DFT results

Compound; System; Method; Remark; Spin-up minus spin-down s-electron count in the atomic PAW sphere [electrons]; on-site p spin magnetisation within the PAW radius [electrons]; on-site d spin population (PAW sphere) [electrons]
amorphous In-Ga-Zn oxide (In:Ga:Zn = 1:1:2); "Zn atom (neighbours O at 1.87, 1.91 and 1.97 Å; nearest metal Ga at 3.05 Å; 2.57 Å from the defect) at an O vacancy (charge +1; the missing O was bonded to 2 Ga and 1 Zn; nearest metals Ga at 1.9 Å, Zn at 2.6 Å, Ga at 2.9 Å, Zn at 3.1 Å and Zn at 3.2 Å)"; LAK on r2SCAN geometries; "a learned potential made the glass; this form is never the stable one in HSE06"; 0.002; 0.007; 0.010